First-principles data

Calculations on ZnAt2 (space group P-3m1) with BEEF-vdW yield a hole effective mass (harmonic mean over directions) of 0.559 m₀, a stiffness matrix element C11 of 26.91 GPa, a stiffness matrix element C12 of 23.87 GPa, a stiffness matrix element C13 of 2.49 GPa and a stiffness matrix element C33 of 10.26 GPa.
Calculations on Li2LuBiTe4 (space group P2/m) with rMS-RPBEl yield a hole effective mass (harmonic mean over directions) of 0.278 m₀.
Calculations on TiSiN2O (space group Cc) with GGA-PBEsol (remark: doubtful) yield a hole effective mass (harmonic mean over directions) of 1.919 m₀.
With GGA-PBEsol, we obtain for KAgCdS2 (space group P2/c) a hole effective mass (harmonic mean over directions) of 0.963 m₀, a shear modulus (VRH average) of 8.79 GPa, an E_VRH of 23.20 GPa, a max. Γ phonon freq. (computed cell) of 346.0 cm^-1, a VRH Poisson's ratio of 0.320 and a polycrystalline longitudinal sound velocity of 2.806 km/s.
Calculations on Mg3HgS4 (space group P-43m) with GLLB-SC yield a hole effective mass (harmonic mean over directions) of 0.642 m₀.
Calculations on InAsS3 (space group C2/m) with TASK (remark: doubtful) yield a hole effective mass (harmonic mean over directions) of 0.716 m₀.
Calculations on CaAlBiO (space group P6_3mc) with GGA-PBEsol yield a hole effective mass (harmonic mean over directions) of 0.182 m₀, a shear modulus (VRH average) of 29.55 GPa, an E_VRH of 74.27 GPa, a stiffness matrix element C11 of 100.9 GPa and a stiffness matrix element C12 of 39.70 GPa.
Calculations on MgZn4S4Te (space group R3m) with AM05 yield a hole effective mass (harmonic mean over directions) of 0.303 m₀.
With BEEF-vdW, we obtain for K2Bi2O2SSe (space group P4mm) a hole effective mass (harmonic mean over directions) of 1.086 m₀.
Calculations on BaSr3Ca4Sn4 (space group Pm) with r²SCAN yield a hole effective mass (harmonic mean over directions) of 0.398 m₀, a max. Γ phonon freq. (computed cell) of 184.6 cm^-1 and a ΔH_mix relative to BaCaSn (Pnma) and SrCaSn (Pnma) of 3.017 meV per atom.
With r²SCAN, we obtain for K2CdThTe4 (space group P2/m) a hole effective mass (harmonic mean over directions) of 0.598 m₀.
Calculations on Fr2KTl3Cl6 (space group Amm2) with HLE17 yield a hole effective mass (harmonic mean over directions) of 1.125 m₀.